DFT results

ScNiAs (space group F-43m) was studied in HSE06 with spin-orbit coupling, where its theoretical band gap Eg equals 0.7 eV.

trigonal K1 Li3 O2 (space group P31m) was studied in r2SCAN+rVV10, where its V/N equals 11 Å³/atom.

cubic Ir1 Os1 Sc2 (space group Fm-3m) was studied in r²SCAN, where its magnetic moment per atom equals 0.0 Bohr magnetons per atom.

orthorhombic Au1 La1 Th1 (space group Pnma) was studied in r2SCAN+rVV10, where its magnetic moment per atom equals 0.0 Bohr magnetons per atom.